Formula  Space group  System  Functional  Remark  Result
Sn-alloyed polar Pca2₁ ZrO2 with Sn on 6.25% of cation sites  -  (001) film, equibiaxial strain -2%, one SQS realization, cell contents Zr30Sn2O64  r²SCAN+rVV10  -  cell volume divided by the number of cation sites 32.98 Å³; d_polar, anion average, referenced to fluorite sites 0.302 angstrom; average in-plane stress (positive = tensile, negative = compressive) -9.5 GPa
clean Si0.25Ge0.75(001)-2×1  -  band of the Si-C stretch of CH3 bonded to Si (mixed with the wag of SiH2 bonded to C and Si; one mode per cell) at the reacting site after the step SiH3CH3(g) → SiH2CH3* + H* (at the two atoms of one dimer (bare Si and bare Si)), 2.5 nm² per periodic cell  rev-vdW-DF2  the product may have lower forms  average interatomic distance in the bonds that stretch 1.884 angstrom
SiH3SiH2(ads) on Mo(321) with an initial acetylacetonate coverage of 1.8 per nm²  -  1.67 nm² cell, acac: acetylacetonate  r²SCAN+rVV10//rev-vdW-DF2  the same calculation in rev-vdW-DF2 missed its lab check on clean surfaces; an adsorbate has partly split; an adsorbed state may be short-lived; the layer has a lower arrangement that the search missed  formation energy referenced to gas-phase SiH4 and H2 -2.68 eV
Cl/β-Si3N4(0001) (reconstructed, no other adsorbates, Cl coverage 2.7 nm⁻²)  -  1.50 nm² slab cell  r²SCAN+rVV10  a rebuilt layer, which a real surface needn't reach  E_vac(modified) − E_vac(unmodified), each relative to the potential deep in the slab 0.25 eV
ligand-exchange pathway from Mo(CH3)2Cl2 + Al(CH3)3 to Mo(CH3)3Cl + Al(CH3)2Cl in the gas phase  -  -  collision theory for hard spheres 5 Å across  not checked against measurements; no saddle was found, and the real rate may be far lower; a second search found a slower path, over a saddle  base-10 logarithm of an upper limit to the limiting high-pressure rate constant k_∞ in cm³ molecule⁻¹ s⁻¹ at 100 °C -9.5; base-10 logarithm of an upper limit to the limiting high-pressure rate constant k_∞ in cm³ molecule⁻¹ s⁻¹ at 200 °C -9.5; base-10 logarithm of an upper limit to the limiting high-pressure rate constant k_∞ in cm³ molecule⁻¹ s⁻¹ at 300 °C -9.4; base-10 logarithm of an upper limit to the limiting high-pressure rate constant k_∞ in cm³ molecule⁻¹ s⁻¹ at 400 °C -9.4
CH3C(CH3)NCH on the Ni/Si-terminated NiSi(010) surface (b < a < c setting)  -  -  rev-vdW-DF2  -  smallest bond length between C of the adsorbate and Si of the surface 1.89 angstrom; smallest bond length between C of the adsorbate and Ni of the surface 2.19 angstrom; smallest bond length between N of the adsorbate and Si of the surface 1.82 angstrom; longest C-N bond length in the adsorbate 1.48 angstrom; maximum C–C bond distance in the adsorbate 1.53 angstrom
F on O's site in amorphous InGaZnO4 of low density (5.24 g/cm³)  -  at an O site originally bonded to Zn at 1.86 Å, Zn at 1.89 Å, In at 2.05 Å  HISS  a learned potential made the glass; not checked against measurements; one site in one model  Fermi level, counted upwards from the conduction band minimum, at which the ion takes two electrons and parts into a neutral O vacancy and a distant ion (charge +1) 0.04 eV
Re_6 cluster adsorbed on Ir(111)  -  most stable structure located, not reacted with the substrate  PBEsol  the same calculation in r2SCAN+rVV10 missed its lab check  energy per atom to break the cluster up completely into isolated adatoms on the surface 1.13 eV; ΔE for detaching one adatom to infinite separation on the surface 1.58 eV; energy per atom relative to the bulk metal 1.34 eV; binding energy per atom relative to free atoms (positive = bound) 7.44 eV; energy to split into supported clusters of 4 and 2 atoms 2.50 eV; energy to split into supported clusters of 3 and 3 atoms 1.98 eV
low-cristobalite SiO2(101) with F at 4.9 per nm² and 0.6 per nm² of added HF  -  recoil ejection of OH from the surface, one run with OH recoiling as a unit at an initial 8.219 eV along the outward normal, bound to the surface by 1 O–Si bond, its O starting 0.61 Å below the uppermost atom, 1.63 nm² supercell at 0 K  r²SCAN molecular dynamics  -  Δz(OH, t = 95.81 fs) 3.51 angstrom; Δz(OH, t = 122.81 fs) 4.02 angstrom
a-SiO2 (1 OH : 6 Si) with a single Ge interstitial  -  q = 0, cell-to-cell mean  r2SCAN  not checked against measurements; the glass is a bond-switching model  E_m (10 Å, from lowest-energy site) 3.08 eV
β-gallia  -  Fe incorporated on the Ga sublattice next to F incorporated on the O sublattice, charge +1, spin 5/2, on the O site with 3 Ga at a mean 1.91 Å and the Ga site with 6 O at a mean 2.00 Å, about C1 symmetry, nucleus: O with 3 Ga at 1.89 to 2.05 Å and 1 Fe at 2.10 Å, 2.1 Å from the atom with the most spin  HSE06  -  isotropic ¹⁷O hyperfine constant A_iso -9.25 MHz; axial component of the ¹⁷O hyperfine tensor, (A∥ − A_iso)/2 -2.42 MHz; ¹⁷O quadrupole coupling constant -2.48 MHz; asymmetry parameter of the electric-field-gradient (EFG) tensor 0.49; net spin within the atom's Voronoi cell 0.075 electrons; integrated s spin density inside the atomic PAW sphere 0.006 electrons
dipalladium silicide  #189  Ni diffusion via vacancies, substituting for Pd, as a complex with a vacant Pd site  r2SCAN  not checked against measurements; activation energies built on it missed their lab check  migration barrier E_m (∥ [001]) 1.14 eV; upper bound on the migration barrier for three-dimensional diffusion 1.40 eV; highest transition-state energy among the impurity hops, referenced to the ground-state impurity–vacancy complex 1.12 eV
amorphous Ga-Zn-O with Ga:Zn = 1:1  -  Ga atom (bonded to 4 O at 1.81 to 1.87 Å) (the 3rd highest in coupling of 3 such), pristine, quenched model 8  r2SCAN  such values missed their lab check; a learned potential made the glass  ⁷¹Ga quadrupolar coupling constant C_Q 9.2 MHz; EFG tensor asymmetry 0.69
interstitial Cu at the Σ3 (112)[1-10] symmetric tilt grain boundary in rock-salt TiN  -  one solute atom per 0.88 nm²  PBEsol  not checked against measurements  Rice-Wang change in work of separation per solute atom, solute at its most stable site on either fracture surface (negative if embrittling) -0.85 eV
hafnium orthosilicate  #141  P incorporated on the Si sublattice next to La incorporated on the Hf sublattice, charge -1, spin 1/2, about C1 symmetry, nucleus: O with 1 P at 1.61 Å and 2 Hf at 2.18 to 2.30 Å, 1.61 Å from the atom with the most spin  HSE06  this charge is never the stable one  integrated p spin density inside the atomic PAW sphere 0.027 electrons
gas-phase dissociative electron attachment e⁻ + MgCp(NEt2) → MgCp + NEt2⁻  -  -  ωB97M-V//ωB97X-D3(BJ)  not checked against measurements  thermodynamic threshold (T = 0 K) 2.44 eV